Task: estimate the PBEsol result for TiNi3Al4 (I4/mmm).
Answer: bulk modulus 147 GPa

Q: What does PBEsol give for Sr3IrC3P2N (Pm)?
A: The bulk modulus is 32 GPa.

Task: estimate the HSE06 result for Re3CdGe2 (P6/mmm).
Answer: bulk modulus 204 GPa

Q: What does SevenNet-l3i5 (machine-learned potential) give for Sr2SbAsO6 (C2/m)?
A: The bulk modulus is 132 GPa.

Q: What does PBEsol give for GaSi2P (I-42d)?
A: The bulk modulus is 84 GPa.

Task: estimate the PBEsol result for Ta2Nb2Se3S3 (Pm).
Answer: bulk modulus 94 GPa

Q: What does MACE-MPA-0 (machine-learned potential) give for BiSb6As (R3m)?
A: The bulk modulus is 33 GPa.

Q: What does MACE-MPA-0 (machine-learned potential) give for Ca3Zn4 (Immm)?
A: The bulk modulus is 33 GPa.